DFT results

Sc3InN(100) on an Ag2SeO4(001) substrate; r²SCAN+rVV10 (remark: this method failed a lab check: work of separation); separation work: 5.25 J m⁻²
ScAl3(100)/InAs(100); r²SCAN+rVV10 with HSE06 band edges (remark: this method failed a lab check: a barrier's change between two metals on one substrate); ΦBn: -0.37 eV; ΦBp: 0.66 eV
Fm-3m TaC(100) on R-3m LiRhO2(0001); r²SCAN+rVV10 with HSE06 band edges (remark: this method failed a lab check: a barrier's change between two metals on one substrate); ΦBn: 1.75 eV; ΦBp: 1.63 eV
bilayer with MoSi2N4 on top of BiClTe; r²SCAN+rVV10; binding energy Eb: 14.54 meV/Å^2; interlayer separation: 3.551 Å; interface dipole barrier: -0.113 eV
Sb(0001)/Li2CO3(001) interface; r²SCAN+rVV10 with HSE06 band edges; ΦBn: 3.94 eV
RuO2–3C-SiC(001) interface; r²SCAN with HSE06 band edges (remark: this method failed its lab check); ΦBn: 0.16 eV; ΦBp: 2.07 eV
Ca2SiO4(010) on a ferroelectric orthorhombic HfO2(210) substrate; r²SCAN+rVV10; separation work: 2.46 J m⁻²; shortest interfacial contact distance: 2.02 Å; potential step due to the interface dipole: -1.18 eV
P-4m2 AlGaAs2(100) [zincblende (110)] on I41/amd CaCrO4(101); r²SCAN+rVV10 with HSE06 band edges; valence band offset (AlGaAs2 relative to CaCrO4): 3.24 eV; conduction band offset (AlGaAs2 relative to CaCrO4): 1.43 eV